DFT results

[MS0] Mo2ReS4Se2 (space group Cm), sheet, 2 layers: DOS near EF (about ±0.2 eV) = 0.543 states/eV per atom
[DFT-LDA] Br2Cl4Cs2Ir (space group I4/mmm): DOS near EF (about ±0.2 eV) = 0.880 states/eV per atom, spin polarisation near the Fermi level = -60.82 %, largest on-site spin moment = 0.617 μ_B
[r²SCAN+D3(BJ)-ATM] PdRhYZn (space group F-43m), (1 1 0) face, 9.1 Å film (remark: doubtful): DOS near EF (about ±0.2 eV) = 0.452 states/eV per atom
[vdW-DF] Al3FeMn2 (space group P4/mmm): DOS near EF (about ±0.2 eV) = 0.673 states/eV per atom, spin polarisation near the Fermi level = -45.64 %, largest on-site spin moment = 1.975 μ_B